Calculated properties

InSiAsS (R3m, no. 160), carriers: electrons / DFT-HSE06 / electron effective mass m* along the axis of smallest mass (HSE06 hybrid functional, spin-orbit effects excluded): 0.28 m₀ / HSE06 electron effective mass along the heaviest direction without SOC: 0.64 m₀ / assured electron density-of-states effective mass (HSE06, without SOC): 1.01 m₀ / n-type Fermi surface complexity factor N_v*K* (HSE06 without SOC): 11.4 / assured HSE06 conduction-band complexity factor without SOC: 5.3 / minimum vertical separation between the two lowest conduction bands near the CBM (HSE06 without SOC): 0.46 eV
CuTeBr (P4122, no. 91), carriers: electrons / DFT-HSE06 / electron effective mass m* along the axis of smallest mass (HSE06 hybrid functional, spin-orbit effects excluded): 0.48 m₀ / HSE06 electron effective mass along the heaviest direction without SOC: 0.50 m₀ / assured electron density-of-states effective mass (HSE06, without SOC): 1.52 m₀ / n-type Fermi surface complexity factor N_v*K* (HSE06 without SOC): 5.5 / assured HSE06 conduction-band complexity factor without SOC: 5.5 / minimum vertical separation between the two lowest conduction bands near the CBM (HSE06 without SOC): 0.00 eV
PbSn2PoTe2 (I4/mmm, no. 139), carriers: electrons / DFT-HSE06 / electron effective mass m* along the axis of smallest mass (HSE06 hybrid functional, spin-orbit effects excluded): 0.13 m₀ / HSE06 electron effective mass along the heaviest direction without SOC: 0.15 m₀ / assured electron density-of-states effective mass (HSE06, without SOC): 0.32 m₀ / n-type Fermi surface complexity factor N_v*K* (HSE06 without SOC): 3.6 / assured HSE06 conduction-band complexity factor without SOC: 3.6 / minimum vertical separation between the two lowest conduction bands near the CBM (HSE06 without SOC): 0.43 eV